First-principles data

| Crystal | System | Method | Remark | Result |
|---|---|---|---|---|
| C at the Σ3 (112)[1-10] symmetric tilt grain boundary in bcc Mo | one solute atom per 0.73 nm² | DFT (PBEsol) | only its sign in r2SCAN was checked against measurements | Rice-Wang change in the work of separation per solute atom (negative if embrittling) (solute left where the cleavage finds it) 0.13 eV |
| Al at the fcc Cu Σ5 (310)[001] symmetric tilt GB | areal solute density 1/0.81 nm⁻² | DFT (r2SCAN) | only its sign was checked against measurements | Rice-Wang change in the work of separation per solute atom (negative if embrittling) (solute at its most stable site on either fracture surface) 0.13 eV; change in the work of separation per area (solute at its most stable site on either fracture surface) 0.03 J/m² |
| P at the Σ3 symmetric tilt boundary with (111) boundary plane and [1-10] tilt axis in fcc Ir | areal solute density 1/0.77 nm⁻² | DFT (PBEsol) | only its sign in r2SCAN was checked against measurements | Rice-Wang change in the work of separation per solute atom (negative if embrittling) (solute left where the cleavage finds it) -1.20 eV |
| Zn in hcp Ru at the symmetric tilt grain boundary with boundary plane (11-24) and rotation axis [1-100] | areal solute density 1/0.65 nm⁻² | DFT (PBEsol) | only its sign in r2SCAN was checked against measurements | Rice-Wang change in the work of separation per solute atom (negative if embrittling) (solute at its most stable site on either fracture surface) -1.34 eV |
| substitutional Ru at the Al site of the Σ5 (310)[001] symmetric tilt grain boundary in CsCl-type NiAl | areal solute density 1/0.78 nm⁻² | RPBE | not checked against measurements | Rice-Wang change in the work of separation per solute atom (negative if embrittling) (solute at its most stable site on either fracture surface) 0.25 eV |
| O on an interstitial site at the (113) twin boundary in C54-structured TiSi2 | one impurity atom per 0.72 nm², a being the shortest cell edge and c the longest | DFT (r2SCAN) | not checked against measurements; the fracture surfaces are metastable | Rice-Wang change in the work of separation per solute atom (negative if embrittling) (solute left where the cleavage finds it) -1.21 eV; change in the work of separation per area (solute left where the cleavage finds it) -0.27 J/m²; free-surface segregation energy from an interstitial site in bulk TiSi2 (negative if bound) (solute left where the cleavage finds it) -3.31 eV |
| interstitial C at the (111) twin boundary in MnP-type NiSi | one solute atom per 1.14 nm² | DFT (r2SCAN) | not checked against measurements; the cut leaves faces that lie above the crystal's plain ones | Rice-Wang change in the work of separation per solute atom (negative if embrittling) (solute at its most stable site on either fracture surface) -0.70 eV; change in the work of separation per area (solute at its most stable site on either fracture surface) -0.10 J/m²; free-surface segregation energy from an interstitial site in bulk NiSi (negative if bound) (solute at its most stable site on either fracture surface) -2.39 eV |
| interstitial oxygen atom at the commensurate interface between tetragonal MoSi2(110) and the N-terminated (0001) surface of WC-type TaN | 0.71 nm² of interface per solute atom, surface cell ratio 4:9, relative rotation 0.1°, residual TaN strain 2.8% / 2.5% | DFT (PBEsol) | the same calculation in r2SCAN missed its lab check; an idealized interface, with no sites tried inside the TaN; the fracture surfaces are metastable | Rice-Wang change in the work of separation per solute atom (negative if embrittling) (solute on the MoSi2 fracture surface) -0.50 eV |